DFT results

Fe substituting for Ir in L12 TaIr3 in Pm-3m (1 in 24) was studied in DFT-HSE06, where its density of states N(E) averaged over approximately EF ± 0.4 eV equals 0.226 states/eV per atom.
Within DFT-PBEsol, substitutional Lu on the Y site (LuY) in Y₂CoIn₈ in No. 65 (1 out of 6) is found to have a density of states N(E) averaged over approximately EF ± 0.4 eV of 0.407 states/eV per atom.
A neutral Rh monovacancy (VRh) in SrRhGe₂Si in No. 107 (45-atom supercell) was studied in vdW-DF3-opt2, where its density of states N(E) averaged over approximately EF ± 0.4 eV equals 0.364 states/eV per atom.
Pb substituting for Sn in Pd2Sn in Pnma (1 in 8) was studied in OFR2, where its density of states N(E) averaged over approximately EF ± 0.4 eV equals 0.366 states/eV per atom.
CaPd₂Zn₂ in No. 127 was studied in vdW-DF3-opt2, where its density of states N(E) averaged over approximately EF ± 0.4 eV equals 0.346 states/eV per atom.
Within DFT-r2SCAN, substitutional C on the O site (CO) (site 3 of 3) in Ru₂O₅ in No. 15 (1 out of 20) is found to have a density of states N(E) averaged over approximately EF ± 0.4 eV of 0.572 states/eV per atom.
Within DFT-r2SCAN, substitutional Fe on the Rh site (FeRh) in Mg₂RhCoSb₂ in No. 15 (1 out of 4) is found to have a density of states N(E) averaged over approximately EF ± 0.4 eV of 0.487 states/eV per atom, a spin polarisation near the Fermi level of -10.97 %, a net spin magnetisation per cell of 6.982 Bohr magnetons and a maximum atom-resolved spin moment of 2.434 Bohr magnetons.
Substitutional Bi on the Se site (BiSe) in Y₄SiAs₂Se in No. 119 (1 out of 8) was studied in DFT-PBEsol, where its density of states N(E) averaged over approximately EF ± 0.4 eV equals 0.247 states/eV per atom.
Within DFT-r2SCAN, a neutral Zn antisite on the Rh site (ZnRh) in RhNiZn₂ in No. 123 (32-atom supercell) is found to have a density of states N(E) averaged over approximately EF ± 0.4 eV of 0.313 states/eV per atom.
Within DFT-PBEsol, a neutral Cr monovacancy (VCr) in WCr₂ in No. 227 (24-atom supercell) is found to have a density of states N(E) averaged over approximately EF ± 0.4 eV of 1.156 states/eV per atom.
A neutral C vacancy (site 3 of 3) in Ti3Nb2Al2C3 in R3m (40-atom cell) was studied in DFT-HSE06, where its density of states N(E) averaged over approximately EF ± 0.4 eV equals 0.325 states/eV per atom.
Within DFT-r2SCAN, a neutral Cr antisite on the Ta site (CrTa) (site 2 of 3) in Ta₃Nb₂CrC₆ in No. 156 (48-atom supercell) is found to have a density of states N(E) averaged over approximately EF ± 0.4 eV of 0.324 states/eV per atom, a spin polarisation near the Fermi level of 7.38 %, a net spin magnetisation per cell of 12.02 Bohr magnetons and a maximum atom-resolved spin moment of 2.416 Bohr magnetons.
TaV₂WTe₈ in No. 44 was studied in r2SCAN+rVV10, where its density of states N(E) averaged over approximately EF ± 0.4 eV equals 0.412 states/eV per atom, its spin polarisation near the Fermi level equals 20.79 % and its maximum atom-resolved spin moment equals 1.311 Bohr magnetons.
Within optB88-vdW, Hf₃C₂Sb in No. 194 is found to have a density of states N(E) averaged over approximately EF ± 0.4 eV of 0.341 states/eV per atom.
Within HISS, substitutional Pb on the Mg site (PbMg) (next to 12 Mg) in Mg₇Au in No. 225 (1 out of 56) (remark: doubtful) is found to have a density of states N(E) averaged over approximately EF ± 0.4 eV of 0.403 states/eV per atom.
ScHfZr₆ in No. 187 was studied in DFT-PBEsol, where its density of states N(E) averaged over approximately EF ± 0.4 eV equals 0.977 states/eV per atom.